Computed values

Q: What does r2SCAN+rVV10 give for hexagonal ScTe (space group P$\bar{6}$m2, no. 187)?
A: The shear modulus is 46 GPa and the Young modulus is 113 GPa.

Q: What does DFT (r2SCAN) give for rhombohedral Re$_{2}$FeNiBa$_{4}$O$_{12}$ (space group R$\bar{3}$m, no. 166)?
A: The shear modulus is 69 GPa and the Young modulus is 179 GPa.

Task: estimate the DFT (r2SCAN) result for cubic Be$_{2}$Cu (space group Fd$\bar{3}$m, no. 227).
Answer: shear modulus 141 GPa and Young modulus 320 GPa

Q: What does DFT-PBEsol give for cubic PaSi$_{3}$ (space group Pm$\bar{3}$m, no. 221)?
A: The shear modulus is 96 GPa and the Young modulus is 233 GPa.

Q: What does DFT (r2SCAN) give for Heusler InMnCu$_{2}$?
A: The shear modulus is 37 GPa and the Young modulus is 101 GPa.

Q: What does DFT-PBEsol give for tetragonal ZnCuLi$_{4}$Si$_{2}$ (space group P$\bar{4}$m2, no. 115)?
A: The shear modulus is 55 GPa and the Young modulus is 131 GPa.

Task: estimate the DFT (r2SCAN) result for orthorhombic PdLu$_{2}$BaO$_{5}$ (space group Pnma, no. 62).
Answer: shear modulus 60 GPa and Young modulus 156 GPa

Q: What does DFT (r2SCAN) give for tetragonal NiNb$_{4}$Ge (space group I422, no. 97)?
A: The shear modulus is 100 GPa and the Young modulus is 256 GPa.

Task: estimate the DFT (r2SCAN) result for ZnSc8Hf6N15 (space group C2/m).
Answer: shear modulus 169 GPa and Young modulus 407 GPa

Task: estimate the DFT (r2SCAN) result for WRhPt (space group Imm2).
Answer: shear modulus 153 GPa and Young modulus 394 GPa

Q: What does r2SCAN+rVV10 give for tetragonal BiZnCsSb (space group I4/mmm, no. 139)?
A: The shear modulus is 13 GPa and the Young modulus is 34 GPa.

Task: estimate the DFT (r2SCAN) result for tetragonal Nb$_{3}$ZrO$_{8}$ (space group P$\bar{4}$m2, no. 115).
Answer: shear modulus 76 GPa and Young modulus 201 GPa

Task: estimate the DFT (r2SCAN) result for Al1 Cl3 (space group I4_132).
Answer: shear modulus 10 GPa and Young modulus 25 GPa

Task: estimate the r2SCAN+rVV10 result for InBi (space group P4/nmm).
Answer: shear modulus 17 GPa and Young modulus 44 GPa

Task: estimate the DFT (r2SCAN) result for CuFeSe2 (space group I-42d).
Answer: shear modulus 21 GPa and Young modulus 58 GPa

Q: What does DFT (r2SCAN) give for rhombohedral ScSbTe$_{3}$ (space group R3m, no. 160)?
A: The shear modulus is 17 GPa and the Young modulus is 41 GPa.

Task: estimate the DFT (r2SCAN) result for tetragonal Ga$_{2}$HgSiSb$_{4}$ (space group I$\bar{4}$2m, no. 121).
Answer: shear modulus 30 GPa and Young modulus 76 GPa

Q: What does DFT (r2SCAN) give for cubic Al$_{3}$Zn (space group Pm$\bar{3}$m, no. 221)?
A: The shear modulus is 34 GPa and the Young modulus is 90 GPa.

Q: What does DFT (r2SCAN) give for orthorhombic PdTiSi (space group Pnma, no. 62)?
A: The shear modulus is 94 GPa and the Young modulus is 241 GPa.

Task: estimate the DFT (r2SCAN) result for monoclinic ScAgO$_{2}$ (space group P2/c, no. 13).
Answer: shear modulus 50 GPa and Young modulus 133 GPa

Task: estimate the r2SCAN+rVV10 result for cubic RhMgTe (space group F$\bar{4}$3m, no. 216).
Answer: shear modulus 38 GPa and Young modulus 102 GPa

Task: estimate the DFT (r2SCAN) result for rhombohedral Mo$_{3}$V$_{2}$ (space group R$\bar{3}$m, no. 166).
Answer: shear modulus 91 GPa and Young modulus 243 GPa

Task: estimate the DFT (r2SCAN) result for rhombohedral Ba$_{7}$ThB$_{6}$O$_{18}$ (space group R$\bar{3}$, no. 148).
Answer: shear modulus 26 GPa and Young modulus 64 GPa

Task: estimate the DFT (r2SCAN) result for K2HgZn2SiTe6 (space group C2/c).
Answer: shear modulus 9 GPa and Young modulus 24 GPa